First-principles data

Crystal & Space group & Case & Functional & Remark & Result \\
\hline
tetragonal rubidium potassium manganese fluoride (RbKMnF$_4$) & I4mm & biaxially strained by +3% in the (100) plane & PBEsol+U & - & net magnetic moment 0.71 μB per atom \\
trigonal MgSiN$_2$ & P3m1 & cell parameters taken from MgGeN$_2$ & mBJ & - & mean electron effective mass 0.29 electron masses \\
Li2FeO3 & C2/m & - & PBEsol & - & volume 8.0 Å³ per atom \\
trigonal Bi$_5$AsSe$_3$Te$_3$ & P3m1 & - & PBE+D3(BJ) & - & volume 29.7 Å³ per atom \\
rhombohedral LaNdBi$_2$ intermetallic & R-3m & biaxially strained by -3% in the (0001) plane & PET-OMat-S (machine-learned potential) & - & energy relative to the unstrained cell 12.19 meV/atom; mean in-plane stress, positive in tension -1.854 GPa \\
orthorhombic tungsten molybdenum sulfide (WMo$_3$S$_8$) & Pmm2 & - & PBE+D3(BJ) & - & calculated band gap 0.78 eV \\
monoclinic cadmium magnesium vanadium oxide (CdMgV$_2$O$_7$) & C2 & - & LDA & doubtful & mean distance to the nearest neighbour 1.759 Å; lattice constant a 6.695 Å; lattice constant b 8.560 Å; lattice constant c 4.879 Å \\
trigonal cadmium zinc oxide (CdZn$_3$O$_4$) & P3m1 & - & PBE & - & formation energy -1.28 eV per atom \\